[r2SCAN meta-GGA] Au3SrBa4(102) surface (No. 9), Au termination above Ba4SrAu2: WF = 2.49 eV
[r2SCAN meta-GGA] SnNa4O4(2-21) surface (No. 2), NaO (out of SnNa4O4) termination above Na3SnO3 (out of SnNa4O4) and SnNa4O4: surface energy γ = 0.77 J m-2
[r²SCAN with HSE06 band edges] T-TaYO4 (No. 88), substitutional F impurity at the O site, at the allowed chemical potentials that minimize its formation energy: formation energy E_f of the defect with charge +1 for a Fermi level at the top of the valence band = -3.33 eV, formation energy E_f of the defect with charge 0 for a Fermi level at the top of the valence band = 1.59 eV
[HSE06 hybrid DFT] TiGa4O8 (No. 12), antisite Ti on the Ga sublattice, 4i position, fractional coordinates 0.24, 0, 0.64 (remark: further charges may be stable): (+/0) donor level above the valence band = 3.68 eV, (+/0) donor level below the conduction band = 0.58 eV
[r2SCAN meta-GGA] Pt5Nd(10-10) surface (No. 191), half a plane of NdPt termination above Pt: mean in-plane tensile surface stress = 0.6 N/m
[r2SCAN meta-GGA] SnAuLa(0001) surface (No. 186), La termination above Sn: WF = 3.08 eV
[r²SCAN+rVV10] UOBr2 (Cm): volume = 23.7 Å3/atom
[r2SCAN meta-GGA] RuSnFeO6(110) surface (No. 102), O (out of 3 O) termination above 2 O (out of 3 O) and Fe2Sn2Ru2O6: mean in-plane tensile surface stress = 0.6 N/m
[r2SCAN meta-GGA] La3Ga (Pm-3m), (110) surface, ending in half a plane of La over LaGa: mean in-plane tensile surface stress = 1.4 N/m
[r2SCAN meta-GGA] TiAl3N4(110) surface (No. 221), half a plane of Al2N2 termination above AlTiN2: surface energy γ = 2.12 J m-2
[r²SCAN+rVV10 on a learned potential's paths] CuAu-ordered AlCuSe2, Va_Cu migration, ion charge: 1, path: the easiest: migration energy = 0.62 eV
[HSE06 hybrid DFT] LiNbAs2O7 (P1), interstitial H: (+/-) transition level above the valence band = 2.91 eV, (+/-) transition level below the conduction band = 1.38 eV
[r2SCAN meta-GGA] AuAg3Ba6 (No. 11): net magnetic moment μ = 0.06 μ_B/atom
[HSE06 hybrid DFT] NbLuO4 (No. 13), substitutional Cl impurity at the O site, at (x, y, z) = (0.25, 0.07, 0.59), Wyckoff 4g (remark: further charges may be stable): (+/0) donor level above the valence band = 3.88 eV, (+/0) donor level below the conduction band = 1.09 eV
[r²SCAN with HSE06 band edges] orthorhombic perovskite ScYO3, substitutional N impurity at the O site, Wyckoff position 8d at (0.19, 0.57, 0.69): emission linewidth at 300 K for electron capture by the 0 charge state = 0.67 eV
[r2SCAN meta-GGA] InTb3S6(110) surface (No. 58), half a plane of In2S4 termination above S, from the bulk band edges (remark: 4f levels left out): E_vac − E_VBM = 6.34 eV
[PBE0] monoclinic HfO2 (No. 14), substitutional Sn impurity at the Hf site complexed with a substitutional Sn impurity at the Hf site: (+/0) donor level above the valence band = 0.58 eV, (0/2-) transition level above the valence band = 4.85 eV
[HSE06 hybrid DFT] Cu2MgSnSe4 (I-4), Mg on Cu's site, site 2c at 0 0.5 0.25: (+/0) donor level above the valence band = 0.96 eV, (+/0) donor level below the conduction band = 0.01 eV
[r2SCAN meta-GGA] LaPdIn5 (P4/mmm), (100) surface, ending in half a plane of In over LaPdIn2: mean in-plane tensile surface stress = 0.8 N/m
[HSE06 hybrid DFT] Cd2HgO3(10-14) surface (No. 166), O termination above Cd, from the bulk band edges: E_vac − E_VBM = 5.95 eV
[r2SCAN meta-GGA] 3R-Ni7La2(01-12) surface, Ni termination above 2 Ni and, on the other side, LaNi2 termination above 2 Ni: surface energy γ̄ (mean of top and bottom surfaces) = 1.62 J m-2, mean direction-averaged surface stress (tensile positive) = 2.1 N/m
[r²SCAN with HSE06 band edges] GaAgS2 (No. 33), antisite S on the Ga sublattice: zero-phonon energy for electron capture at a centre of charge 0 = 1.30 eV, reorganisation energy λ for electron capture by a centre of charge 0 = 0.48 eV, average phonon energy for electron capture in charge state 0 = 25 meV, classical electron capture barrier for charge state 0 = 0.35 eV, peak emission energy Eem for electron capture at charge 0 (if radiative) = 0.82 eV, emission linewidth at 300 K for electron capture by the 0 charge state = 0.39 eV
[r2SCAN meta-GGA] Al3Hf5N(10-10) surface (No. 193), Al termination above Hf: WF = 4.64 eV
[r²SCAN+rVV10 with HSE06 band edges] Be2Te7Cl6 (No. 58), substitutional S impurity at the Cl site, Wyck. 8h, x/a = 0.14, y/b = 0.15, z/c = 0.15: zero-phonon energy for electron capture at a centre of charge 0 = 1.23 eV, reorganisation energy λ for electron capture by a centre of charge 0 = 0.52 eV, average phonon energy for electron capture in charge state 0 = 13 meV, Huang–Rhys factor (lower bound) for electron capture in the 0 charge state = 39.5, classical electron capture barrier for charge state 0 = 0.25 eV, peak emission energy Eem for electron capture at charge 0 (if radiative) = 0.71 eV
[r2SCAN meta-GGA] PbSr2O4(010) surface (No. 55), O termination above Sr: Δz of surface O (positive away from the slab center) = -0.09 angstrom
[r2SCAN meta-GGA] Ta2S (Pbcm), (101) surface, ending in S (out of TaS2) over Ta, Ta, half a plane of Ta2S2, Ta, TaS2, Ta, Ta, TaS (out of TaS2) and Ta: surface energy γ = 1.23 J m-2
[r²SCAN+rVV10] hexagonal In2ZnS4(0001) surface (No. 164), S termination above In: E_cleav = 16.6 meV Å⁻², mean in-plane tensile surface stress = 0.2 N/m
[r2SCAN meta-GGA] Cu2PtO5 (C2/c), (100) surface, ending in O over Cu: surface energy γ = 0.84 J m-2
[r2SCAN meta-GGA] Al6Ru (No. 63), Al–Ru antisite pair, charge: 0: formation energy of a close antisite pair = 1.60 eV
[HSE06 hybrid DFT] monoclinic ZrO2 (P21/c), Al on Zr's site next to Hf on Zr's site (remark: the host may rearrange around Al_Zr–Hf_Zr(+1)): (+/0) donor level above the valence band = 0.54 eV, (+/0) donor level below the conduction band = 4.67 eV
[r2SCAN meta-GGA] Ba5Si8O21 (No. 15), neutral vacant Si site, Wyckoff position 8f (0.19, 0.06, 0.6), in the Si-rich limit: total moment difference (final − initial) = 0.0 Bohr magnetons
[DD-RSH-CAM] beta-Si3N4, substitutional C impurity at the Si site: ZPL energy for hole capture by the -1 charge state = 4.91 eV, structural relaxation energy after a defect of charge -1 captures a hole = 1.63 eV, ⟨ħω⟩ (h⁺ capture, initial q = -1) = 70 meV, S (Huang–Rhys, lower bound) for h⁺ capture at q = -1 = 23.3, classical NMP hole-capture barrier (initial charge state -1) = 1.65 eV, Eem (radiative h⁺ capture, initial charge -1) = 3.28 eV